Mo2 S4 Se3 Te1 V2 (Pm) by r²SCAN+D3(BJ) → magnetic moment 0.1 μB/atom
Al1 Au3 Ga5 La3 (Cm) by r2SCAN meta-GGA → computed band gap 0.0 eV
η-Ti4Ni2O, Mn_{Ni} center, 1 in 8 by r2SCAN meta-GGA → density of states within about 0.4 eV of the Fermi level 0.815 states/eV per atom, spin polarisation near the Fermi level 11.04 %, net spin moment of the cell 4.996 μB, largest spin moment on one atom 2.837 μB
Br6 Cs2 Fe1 Na1 (I4/mmm), Ra_{Cs} center, 1 in 6 by r²SCAN+rVV10 (remark: not the ground state; doubtful: the cell's symmetry or starting geometry may have kept it from a lower structure) → computed widest gap near the Fermi level 0.989 eV, computed gap between filled and empty levels 0.000 eV
Al3 Ti1 (R-3m), neutral V_{Ti} center, 36-atom cell by r2SCAN meta-GGA → density of states within about 0.4 eV of the Fermi level 0.502 states/eV per atom
(001) Co1 Fe1 Ni3 surface (Cmcm), 13.9 Å film by r2SCAN meta-GGA → work function 4.6 eV
Al1 Ru4 Ti3, (100) slab, about 9 Å thick ({110} on the underlying cubic axes), with Ag for the outermost Al by HSE06 hybrid DFT (remark: doubtful: this k-mesh is coarse for a metal) → work function 4.6 eV
(11-20) C1 Ge1 Si3 surface (R-3m), 7.2 Å film by HISS (remark: doubtful: it includes the strain energy of another functional's geometry) → surface energy 1.4 J/m2
YScNb2Ge2 (P4mm), neutral Sc-on-Y antisite, 24-atom cell by DFT (PBEsol) → density of states within about 0.4 eV of the Fermi level 0.806 states/eV per atom
(11-20) Ag1 Ca1 F3 surface (R3c), 8.9 Å film by SevenNet-l3i5 (machine-learned potential) → surface energy 0.4 J/m2
Au3 In1 Ni3 Sn5 (P3m1) by r2SCAN meta-GGA → density of states within about 0.4 eV of the Fermi level 0.423 states/eV per atom
Mn1 P1 Se4 (C2/m), 2D slab, 2 layers by rVV10 → computed band gap 0.0 eV